Computed values

crystal, symmetry, method, calculated band gap [eV], experiment
LiCaP, Pnma, DD-RSH-CAM, 2.27, -
KLaNi4Si4, P4/mmm, r2SCAN meta-GGA, 0.00, -
Rb2ThO3, Immm, HSE06 hybrid DFT, 4.02, -
Sc4Cr5Re2O28, P1, HSE06 hybrid DFT, 3.65, -
Y2Zr4O11, Cm, r2SCAN meta-GGA, 4.50, -
Bi2O3, Pa-3, HSE06 hybrid DFT, 3.64, "Bi2O3 (α, monoclinic, P21/c): band gap 2.8 eV"
Zr2TiO6, P42/mnm, HSE06 hybrid DFT, 4.20, -
Bi3B5O12, Pnma, HSE06+D3, 4.80, -
Be2GeO4, R-3, HSE06 hybrid DFT, 6.22, -
Cs3KAu2Br2, P4/mmm, an optimally tuned hybrid with spin-orbit coupling, 1.64, -
BaBe2N2, I4/mcm, HSE06 hybrid DFT, 2.33, -
pyrite-type PtN2, -, HSE06 hybrid DFT, 2.46, -
Rb2TiO3, Cmcm, DD-r2SCANH with spin-orbit coupling, 7.05, -
CdAl2O4, Pnma, G0W0 with spin-orbit coupling, 5.22, -
ordered TiGe0.5Si1.5, Pmmn, r2SCAN meta-GGA, 0.00, -
Ag2InGaTe2Se2, C2, an optimally tuned hybrid with spin-orbit coupling, 1.23, -